We ran HSE06 on r2SCAN geometries on an In atom (bonded to 5 O; 3.85 Å from the defect) at an O vacancy holding one H (charge -1; as H on metal; the missing O was bonded to 4 In; nearest metals In at 1.7 Å, In at 2.3 Å, In at 2.4 Å, In at 2.7 Å and In at 3.2 Å) in amorphous indium gallium oxide with an atomic In:Ga ratio of 3:1 (remark: such values missed their lab check, which had only other elements; a learned potential made the glass; it may ionize in a larger cell; metals trap two of the electrons, and in HSE06 such forms are almost never as stable as charge +1) and found that its C_Q(¹¹⁵In) is 362 MHz. We ran r2SCAN on HSE06 geometries on a pair made of a Hf vacancy defect and a F-on-O substitution (v_Hf–F_O) in zircon-type hafnium silicate (charge 0, spin 1/2, about C1 symmetry, nucleus: Hf with 8 O at 2.11 to 2.27 Å, 4.17 Å from the atom with the most spin) (remark: this charge is never the stable one) and found that its ∫(ρ↑ − ρ↓) dV over the atom's Voronoi cell is 0.000 electrons. We ran ωB97X-D3(BJ) on gaseous NbPhF4⁺ (doublet, cation of: tetrafluoro(phenyl)niobium) and found that its central atom–ligand distance d(Nb–C) is 2.216 angstrom, its shortest centre–ligand Nb–F bond distance is 1.817 angstrom, its longest center-to-ligand Nb–F distance is 1.861 angstrom, its smallest C–Nb–F bond angle is 81 °, its θ_max(C–Nb–F) is 119 ° and its smallest angle subtended at niobium by two bonded fluorine atoms is 94 °. When Li in an interstitial position (Liᵢ) in cristobalite-like germanium diselenide [I4̄2d] is calculated with HSE06 hybrid DFT (remark: the carriers may be the host's own; a lower state may be missing; a further charge may be stable; this method missed its lab check), the single stable charge state of the dopant is 1 e. We ran r2SCAN meta-GGA on a Cr-on-Ti substitution (Cr_Ti) in TiSi (titanium monosilicide) [Pnma] (chemical potentials bounded by the elemental phases or spontaneous vacancy formation, competing compounds not considered) (remark: not checked against measurements) and found that its dissolution energy of Cr from bulk Cr (Ti-rich) is 1.87 eV and its dissolution energy of Cr from bulk Cr (Si-rich) is 0.26 eV. We ran r2SCAN meta-GGA on an In atom (bonded to 5 O; 3.34 Å from the defect) at an O vacancy (charge +2; the missing O was bonded to 4 In; nearest metals In at 2.2 Å, In at 2.4 Å, In at 2.6 Å, Ga at 2.7 Å and In at 2.8 Å) in amorphous In-Ga-Zn oxide (In:Ga:Zn = 2:3:1) (remark: not checked against measurements; a learned potential made the glass; without the cell's charged background, about 0.2 eV higher per unit of positive charge; with the core hole its sign may differ) and found that its initial-state In 1s core-level shift (CLS) from the mean In binding energy in the defect-free film is 0.03 eV and its initial-state In 1s core-level binding energy shift relative to the same atom in the defect-free structure is 0.22 eV. We ran HSE06 hybrid DFT on Mg on Si's site next to Sn on Si's site in alpha-quartz SiO2 [P3221] (charge -1, spin 1/2, about C1 symmetry, nucleus: Si with 4 O at 1.61 to 1.62 Å, 5.42 Å from the atom with the most spin) (remark: HSE06, which gave the structure, may spread the hole too far; the isotropic part lacks core polarization) and found that its ²⁹Si isotropic hyperfine coupling constant is 0.79 MHz and its silicon-29 dipolar hyperfine coupling constant (A∥ − A_iso)/2 is -0.20 MHz. When Si₃N₄/GaN(11̄00) interface with a nearby nitrogen vacancy (0.5 Å into GaN from interface no. 2, site having 3 Ga and 1 Si atoms as bonding partners) is calculated with HSE06 hybrid DFT (remark: one site in one model), the M_tot (spin) for charge state +2 is 1 Bohr magnetons, the smallest Ga-Ga interatomic distance across the vacant site (charge state +2) is 3.11 angstrom and the largest atomic Hirshfeld spin population, on Ga, charge state +2 is 0.21 Bohr magnetons. We ran r2SCAN meta-GGA on an O atom (bonded to 4 Zn; 3.58 Å from the defect) at an O vacancy holding one H (charge +1; as H on metal; the missing O was bonded to 2 Ga and 1 Zn; nearest metals Ga at 1.9 Å, Ga at 2.0 Å, Zn at 2.6 Å, Zn at 3.0 Å and Zn at 3.4 Å) in amorphous gallium zinc oxide with an atomic Ga:Zn ratio of 1:5 (remark: such values missed their lab check; a learned potential made the glass) and found that its oxygen-17 quadrupolar coupling C_Q is -1.56 MHz and its η (EFG) is 0.44. When the reaction Zr(N(CH3)2)3Cp(g) + 2/3 Si3H8(g) → ZrSi2(s) + 3 CH3NCH2(g) + 5/2 C2H4(g) + 5/3 H2(g) is calculated with optB88-vdW//rev-vdW-DF2 (remark: this method missed its lab check, putting depositions too far uphill), the reaction energy from total electronic energies is 3.86 eV, the ΔG_rxn (200 °C, each gas at 1 bar) is -0.10 eV, the ΔG_rxn (300 °C, each gas at 1 bar) is -0.87 eV and the ΔG_rxn (400 °C, each gas at 1 bar) is -1.63 eV. When In replacing Hf near the interface of an amorphous HfO₂ layer on amorphous In₃GaZn₂O₈ (z = 2.1 Å into a-HfO₂ (z = 0 at interface 2), bonding neighbors: 7 O) is calculated with r2SCAN meta-GGA (remark: one site in one model; involves a charge at which the stack's own anions bond to each other; the same calculation in HSE06 missed its lab check), the effective U for charge state 0 is -0.44 eV. When a Rh-on-Hf substitution (Rh_Hf) in ordered Hf₀.₅Zr₀.₅O₂ [Pc] (polar orthorhombic phase, Hf and Zr in alternate (001) planes, charge -2, spin 1/2, about C1 symmetry, nucleus: O with 1 Hf at 2.03 Å and 2 Zr at 2.03 to 2.12 Å, 2.83 Å from the atom with the most spin) is calculated with HSE06 hybrid DFT, the isotropic ¹⁷O HFCC is -10.7 MHz, the anisotropic ¹⁷O hyperfine coupling constant b (A∥ = a + 2b) is -1.63 MHz, the oxygen-17 quadrupole coupling constant (QCC) is 0.85 MHz, the quadrupole asymmetry parameter is 0.69, the ∫(ρ↑ − ρ↓) dV over the atom's Voronoi cell is 0.014 electrons and the integrated s spin density inside the atomic PAW sphere is 0.001 electrons. We ran RPBE//rev-vdW-DF2 on the reaction SiH2I2* → SiH2I* + I* on Ni-terminated δ-Ni2Si(100) (axes b < a < c) precovered with 5.7 I per nm² (1.05 nm² surface supercell) (remark: not checked against measurements; an adsorbed state may be short-lived) and found that its reaction energy with each species adsorbed separately is 0.41 eV. When the reaction SiCl4* → SiCl3* + Cl* on Si-terminated MnP-type RhSi(011) (axes b < a < c) precovered with 3.8 CH2CHCH2 per nm² (1.58 nm² surface supercell) is calculated with optB88-vdW//rev-vdW-DF2 (remark: the same calculation in rev-vdW-DF2 missed its lab check on clean surfaces' barriers; the layer rearranges into a lower form than its reference; counts from the reactant's rearranged layer; the top may be too high, as its layer is in a higher form than the reactant's; the barrier may be too low, as DFT didn't follow the whole path), the reaction barrier measured from the adsorbed reactant is 1.94 eV. When a pair made of H in an interstitial position and an Al-on-Mg substitution (Hᵢ–Al_Mg) in MgO (magnesium oxide) (charge 0, Cs symmetry, local vibrational mode: the 4th highest of 4, mainly a stretch of O-Al) is calculated with r2SCAN meta-GGA (remark: its lab check passed, but had no case like this; may lie within the host's longitudinal optical band), the harmonic isotopic shift on replacing ¹⁶O with ¹⁸O at a site 1.79 Å from the defect's Al is -10.5 1/cm. When an intermediate of the gas-phase ligand exchange Ni(Me-amd)2 + AlH3 → NiH(Me-amd) + AlH2(Me-amd) (singlet, with both the old and the new bonds; Me-amd: N,N'-dimethylacetamidinate) is calculated with ωB97X-D3(BJ) (remark: spin-contaminated), the molar entropy at 298 K and 1 bar referenced to the isolated reactants is -180.9 J/(mol K), the length of the additional Ni-Al bond between the two reactants is 2.46 angstrom, the Mayer bond order (MBO) of the additional Ni–Al bond linking the reactants is 0.34 and the Hirshfeld fragment charge (first reactant) is 0.13 e. We ran r2SCAN meta-GGA on an In atom (bonded to 5 O; to 6 O without the defect; 2.32 Å from the defect) at an O vacancy (charge +2; the missing O was bonded to 1 In and 3 Zn; nearest metals Zn at 1.9 Å, Zn at 2.3 Å, In at 2.3 Å, Zn at 2.6 Å and Zn at 2.9 Å) in amorphous indium zinc oxide with an atomic In:Zn ratio of 1:2 (remark: such values missed their lab check, which had only other elements; a learned potential made the glass) and found that its C_Q(¹¹⁵In) is -149 MHz and its η (EFG) is 0.40. When Hf on La's site next to N on O's site in hexagonal La2O3 [P-3m1] (in its lowest form at each charge) is calculated with DD-r2SCAN (remark: the supercell may bias an open shell's anisotropy; not checked against measurements), the P_min (q = -1, EF at VBM), lowest principal value of the elastic dipole tensor Pij (P > 0 for expansion) is -5.8 eV, the second-largest principal value of the elastic dipole tensor Pij at q = -1 with the Fermi level at the valence band edge (positive sign for expansion) is -0.6 eV and the largest eigenvalue of the defect force-dipole tensor at charge -1, with the Fermi level at the valence band edge (positive when the defect expands the lattice) is 1.8 eV. When one HCl molecule in GeS₂ glass is calculated with rev-vdW-DF2 on r2SCAN+rVV10 geometries (remark: not checked against measurements; a learned potential made the glass; for the intact gas, which may also react with the glass; may be too low, as a cell with no path isn't counted; in some cells the top is approximate, as no saddle converged), the median of ETS − E_gas for permeation over 4 cells (TS: highest point of the easiest path through the glass, gas: free-gas reference state) is 0.39 eV and the median of ETS − E_min for diffusion over 4 cells (TS: highest point of the easiest path through the glass, min: lowest-energy site) is 0.79 eV. We ran TASK on N on O's site with added H near the interface of amorphous SiO2 on β-Ga2O3(-201) (3.1 Å deep, β-Ga₂O₃ side of interface 1) (remark: one site in one model; the passivant doesn't stay bonded at the defect; the same calculation in HSE06 missed its lab check) and found that its Fermi-level position of the +2/0 charge-state crossover above the β-Ga₂O₃ VBM is 0.14 eV. When an F atom (bonded to Si of the surface; one of 3 alike) of reacted ClF3 (split into Cl (on Si) and 3 × F (on Si)) on Si(100)-(2×1), with one F on each dimer atom (coverage 0.85 per nm²) is calculated with r2SCAN ΔSCF on r2SCAN+rVV10 geometries (remark: not checked against measurements; other products may be lower), the F 1s BE shift from the 3-atom average of F bonded to Cl in gas-phase ClF₃ is -0.82 eV, the initial-state contribution to the F 1s core-level shift relative to F bonded to Cl in gaseous ClF₃, a mean over 3 such atoms is 0.36 eV and the final-state relaxation contribution to the F 1s core-level binding-energy shift vs. gaseous ClF₃ (F bonded to Cl, mean over 3 such atoms) is -1.18 eV. We ran r2SCAN+rVV10//rev-vdW-DF2 on the reaction of adsorbed MoF₆ with adsorbed SiI₃ to adsorbed MoF₅ and adsorbed SiFI₃ on Si-terminated hexagonal MoSi₂(101̄1) (remark: the same calculation in rev-vdW-DF2 missed its lab check; the surface itself rearranges; an adsorbate has partly split; a much lower path may exist; only an estimate, as no saddle converged; further bonds break past the saddle) and found that its activation energy Ea (reference: reactants adsorbed separately) is 2.30 eV. When RhCl(CO)₂* dissociation into RhCl(CO)* and CO* on Zn-precovered Rh(111) (15.9 Zn/nm²) (1.01 nm² surface supercell) is calculated with r2SCAN+rVV10//rev-vdW-DF2 (remark: the same calculation in rev-vdW-DF2 missed its lab check on clean surfaces' barriers; the slab's lower magnetic state isn't used), the transition-state energy relative to the gas-phase reactant is -1.66 eV and the transition-state destabilisation relative to the clean surface, both energies referenced to the gas (positive = less stable) is 2.16 eV. We ran PBEsol ΔSCF on r2SCAN+rVV10 geometries on a Si atom (in Cl2HSi; bonded to H and 2 Cl, and to 4 Cu of the surface) of reacted SiHCl3 (split into Cl2HSi (on Cu) and Cl (on Cu)) on bare Cu(100) (coverage 0.99 per nm²) (remark: not checked against measurements; other products may be lower) and found that its Si 2p3/2 CLS after adding the surface's pre-adsorption work function (ref. Si bonded to H and 3 Cl in SiHCl₃ gas) is -3.70 eV. When the [Ce(C₃H₃O₄)(H₂O)₇]³⁺ complex in water (tricapped trigonal prismatic, singlet, ligand bound by 2 carboxyl O, protonated at carboxyl O; ligand, in any protonation state: malonate) is calculated with B3LYP-D4/C-PCM with no outer waters, the r(O–H) for the most positive H is 0.979 angstrom, the vibrational zero-point energy is 621.5 kJ mol⁻¹ and the ligancy of Ce is 9. When the Bi monomer at an A step (square microfacet) on Ni(111) is calculated with transition-state theory on r2SCAN+rVV10 with RPBE's prefactor (remark: this method missed its lab check on barriers; only a scale, as the barrier is under 3 kT), the rate constant k(250 °C) per path for terrace hops is 6.8e+10 s⁻¹ and the rate constant k(400 °C) per path for terrace hops is 1.2e+11 s⁻¹. When the ligand transfer F* + AlCl(CH3)2 → Cl* + AlF(CH3)2, which hands Cl to a top Zr atom (originally bonded to 5 F and 3 O; already with 1 Cl in place of as many F) on fluorinated (1̄11) facet of m-ZrO₂ carrying 18.0 F per square nanometre (surface unit cell of 1.33 nm²) is calculated with transition-state theory on HSE06-D3(BJ)//r2SCAN+rVV10 (remark: r2SCAN+rVV10 missed its lab check on barriers; a lower path may exist; the products lie above the transition state; the starting surface has a lower form; the surface is metastable, as it has a lower form), the log10 of the pseudo-first-order rate constant in s⁻¹ per free site, from the gas at 1 Torr and 350 °C is 4.0, the log10 of the kinetic constant in s⁻¹ for the adsorbed molecule passing over the barrier at 150 °C is 1.2, the log10 of the kinetic constant in s⁻¹ for the adsorbed molecule passing over the barrier at 250 °C is 3.3 and the log10 of the kinetic constant in s⁻¹ for the adsorbed molecule passing over the barrier at 350 °C is 4.8. When the elementary step CHOH* + * → COH* + H* on Ni₂Al₃(101̄1) with Al termination is calculated with optB88-vdW//rev-vdW-DF2 (remark: not checked against measurements), the reaction energy with each species adsorbed separately is 0.07 eV. When the reaction La* + 3 Cl* + Hacnac(g) → La vacancy + LaCl2(acnac)(g) + HCl(g) (acnac = 4-iminopent-2-en-2-olate) at a top La atom (originally bonded to 8 Cl) on (101̄0) surface of LaCl₃ (surface unit cell of 1.96 nm²) is calculated with RPBE//r2SCAN+rVV10 (remark: r2SCAN+rVV10 missed its lab check on which materials etch), the total reaction energy per atom removed is 2.12 eV. When an AbC–AbbA-stacked parallel van der Waals heterobilayer of GaSe-type AlSe on PtSe₂ (stacking written from the bottom layer up, anion sites capitalized, lattice mismatch fully accommodated by strain) is calculated with DFT-LDA (remark: not checked against measurements), the interlayer spacing d (between the facing atomic planes) is 2.909 angstrom, the change in electrostatic potential from the bottom vacuum to the top vacuum is 333.2 mV, the interlayer shear frequency ωS in the rigid-layer model is 18.4 1/cm and the interlayer breathing mode of rigid layers is 25.7 1/cm. When H in an interstitial position (Hᵢ) in zinc blende boron arsenide (trigonal C_3v center, charge q = -1) is calculated with HSE06 at r2SCAN's lattice, the bond length r(H–B) at the defect centre (64-site cell, one-point Brillouin-zone sampling) is 1.204 angstrom. When gaseous WH2Cl4 (name: tetrachlorodihydridotungsten) is calculated with G0W0@ωB97X-D3(BJ)//ωB97X-D3(BJ) (remark: not checked against measurements), the IE of occupied level 13, numbered from the top with degenerate levels merged is 25.9 eV.